Calculated properties

Ir7In (Fm-3m) by TASK (remark: doubtful) => average DOS within approximately ±0.2 eV of the Fermi level 0.656 states/eV per atom
cubic AgFeIr2 (Fm-3m) by LDA => average DOS within approximately ±0.2 eV of the Fermi level 1.013 states/eV per atom, average electron speed at the Fermi level 3.023 10⁵ m/s, spin polarization near EF 62.40 %, largest local spin magnetic moment μ_spin 2.785 μ_B
trigonal SbGa3N2P2 (P3m1) by GGA-PBEsol => average DOS within approximately ±0.2 eV of the Fermi level 0.198 states/eV per atom
TiCo3Ni2 (Amm2), on the lattice of FeCo3Ni2 by r²SCAN => average DOS within approximately ±0.2 eV of the Fermi level 0.846 states/eV per atom, spin polarization near EF -39.03 %, largest local spin magnetic moment μ_spin 1.760 μ_B
WZr2Mo2C5 (R3m), on the lattice of WTi2Mo2C5 by r²SCAN => average DOS within approximately ±0.2 eV of the Fermi level 0.461 states/eV per atom
tetragonal CoMn3 (P4/nmm) by r2SCAN+rVV10 (remark: doubtful: the cells may be in different spin or electronic states, so their differences needn't come from the stated change) => average DOS within approximately ±0.2 eV of the Fermi level 1.037 states/eV per atom, spin polarization near EF -14.07 %
tetragonal Al3Mo2Cu (P4/mmm), +2% biaxial strain in the (001) plane, other dimensions held by TASK => average DOS within approximately ±0.2 eV of the Fermi level 0.468 states/eV per atom
Ag3InSnBi (R3), +1.5% shear strain between [0001] and [1-100] by LDA => average DOS within approximately ±0.2 eV of the Fermi level 0.365 states/eV per atom
monoclinic Ca2Fe2Pb2C (C2/m) by MGGAC => average DOS within approximately ±0.2 eV of the Fermi level 0.516 states/eV per atom
orthorhombic MnPt2Al (Cmmm) by r²SCAN (remark: not the ground state) => average DOS within approximately ±0.2 eV of the Fermi level 0.265 states/eV per atom, average electron speed at the Fermi level 7.380 10⁵ m/s, spin polarization near EF 14.09 %, GH 84.47 GPa, VRH-averaged elastic modulus E 221.2 GPa, largest local spin magnetic moment μ_spin 4.118 μ_B
Fe6InSi (R-3m) by WC => average DOS within approximately ±0.2 eV of the Fermi level 0.819 states/eV per atom, spin polarization near EF -30.04 %, largest local spin magnetic moment μ_spin 2.405 μ_B
hexagonal Mn3Ge (P63/mmc), -0.75% uniaxial strain along [0001] by LAK => average DOS within approximately ±0.2 eV of the Fermi level 0.651 states/eV per atom, spin polarization near EF -37.38 %, largest local spin magnetic moment μ_spin 3.618 μ_B; vs observed: unstrained Mn3Ge (hexagonal, P63/mmc): ordered moment 2 μB (for Mn, neutron diffraction)
L12 VPt3, +2% biaxial strain in the (001) plane by LDA (VWN) => average DOS within approximately ±0.2 eV of the Fermi level 1.114 states/eV per atom, spin polarization near EF 74.29 %, largest local spin magnetic moment μ_spin 1.325 μ_B; vs observed: unstrained VPt3 (phase not stated): ordered moment 1 μB (for V, 1.7 K, atomically ordered)
HfTi4N5 (Immm), +1% uniaxial strain along [010] by rev-vdW-DF2 => average DOS within approximately ±0.2 eV of the Fermi level 0.417 states/eV per atom
UNiC2 (P4/nmm) by rVV10 => average DOS within approximately ±0.2 eV of the Fermi level 1.067 states/eV per atom, spin polarization near EF 14.97 %, largest local spin magnetic moment μ_spin 0.785 μ_B
monoclinic MnRh2Pt6 (C2/m), on the lattice of MnRh2Ni6 by r²SCAN => average DOS within approximately ±0.2 eV of the Fermi level 0.929 states/eV per atom, spin polarization near EF 31.29 %, largest local spin magnetic moment μ_spin 3.304 μ_B
tetragonal CrSi2 (P4/mmm) by PBEsol+SOC (remark: not the ground state) => average DOS within approximately ±0.2 eV of the Fermi level 0.617 states/eV per atom, largest local spin magnetic moment μ_spin 1.426 μ_B, largest single-atom μ_orb (magnitude) 0.001 μ_B
orthorhombic Sr2In2Bi (Cmmm) by BLYP => average DOS within approximately ±0.2 eV of the Fermi level 0.530 states/eV per atom
Ca2HfNb3Ir4 (C222) by LDA => average DOS within approximately ±0.2 eV of the Fermi level 0.404 states/eV per atom
tetragonal Nb5WMo4 (P4/mmm) by LDA => average DOS within approximately ±0.2 eV of the Fermi level 0.630 states/eV per atom
monoclinic HfZr2O (C2), at 6 GPa by MGGAC => average DOS within approximately ±0.2 eV of the Fermi level 0.507 states/eV per atom
BaAg2ZnSi (Imm2) by HSE06 => average DOS within approximately ±0.2 eV of the Fermi level 0.275 states/eV per atom
tetragonal Ta2Co (I4/mcm), -3% uniaxial strain along [110] by mTASK (remark: doubtful: the average over energy may be far from the value at the Fermi level itself, and can even change the other way) => average DOS within approximately ±0.2 eV of the Fermi level 0.758 states/eV per atom
monoclinic TaPtGe (P21/m) by r²SCAN => average DOS within approximately ±0.2 eV of the Fermi level 0.351 states/eV per atom, GH 75.39 GPa, VRH-averaged elastic modulus E 200.3 GPa, Voigt-Reuss-Hill Poisson ratio ν_VRH 0.328, polycrystalline longitudinal sound velocity 4.383 km s⁻¹, transverse sound velocity vt of the polycrystalline aggregate 2.217 km s⁻¹